compound  theory  remark  result
the Σ3 (33-2)/(-1 -1 14)[1-10] asymmetric tilt grain boundary in bcc Mo  DFT-PBEsol  the same calculation in r2SCAN missed its lab check  grain boundary energy 1.237 J/m2
(1 1 10)[1$\bar{1}$0] symmetric tilt GB in C11b-structured WSi$_{2}$  DFT-PBEsol  not checked against measurements  grain boundary energy 2.332 J/m2
(11$\bar{2}$6)-twin boundary in WC-prototype TaN  RPBE  not checked against measurements  grain boundary energy 2.309 J/m2
asymmetric 38.8° grain boundary (-8 -11 10)/(16 -5 -2) (Σ95) in fcc Ir  RPBE  not checked against measurements  grain boundary energy 1.76 J/m2
asymmetric 50.1° grain boundary (2 -3 0)/(-2 8 -7) (Σ39) in fcc Cu  DFT-r2SCAN  not checked against measurements; a lower structure may exist  grain boundary energy 0.94 J/m2
Σ7 (0001) twist grain boundary in hcp Ru  RPBE  the same calculation in r2SCAN missed its lab check  grain boundary energy 1.051 J/m2
the Σ77 (8-23)[11-2] symmetric tilt grain boundary in fcc Rh  RPBE  the same calculation in r2SCAN missed its lab check; a lower structure may exist; may depend on the cell's size  grain boundary energy 1.278 J/m2
the Σ13 (111) twist grain boundary in fcc Al  DFT-r2SCAN  this method missed its lab check  grain boundary energy 0.318 J/m2; ΔV/A 0.18 Å
(210)-twin boundary in MnP-prototype NiSi  DFT-PBEsol  not checked against measurements  grain boundary energy 0.779 J/m2
the Σ3 (77-8)/(-1-14)[1-10] asymmetric tilt grain boundary in bcc Ta  DFT-r2SCAN  this method missed its lab check  grain boundary energy 0.532 J/m2; ΔV/A 0.05 Å
Σ59 (3 3 10)[1-10] symmetric tilt grain boundary in bcc W  RPBE  the same calculation in r2SCAN missed its lab check  grain boundary energy 2.473 J/m2
asymmetric 26.5° grain boundary (7 -12 4)/(-13 -6 2) (Σ19) in CsCl-type NiAl  DFT-PBEsol  not checked against measurements  grain boundary energy 0.97 J/m2
Σ9 (221)[1-10] symmetric tilt grain boundary in CsCl-type RuAl  DFT-r2SCAN  not checked against measurements  grain boundary energy 1.582 J/m2; ΔV/A 0.28 Å
Σ37 (610)[001] symmetric tilt grain boundary in fcc Ag  DFT-r2SCAN  this method missed its lab check  grain boundary energy 0.528 J/m2; ΔV/A 0.26 Å
the Σ83 (119)[1-10] symmetric tilt grain boundary in rock-salt TiN  DFT-PBEsol  not checked against measurements  grain boundary energy 2.362 J/m2
the Σ51 (117)[1-10] symmetric tilt grain boundary in CsCl-type RhAl  DFT-r2SCAN  not checked against measurements  grain boundary energy 1.336 J/m2; ΔV/A 0.36 Å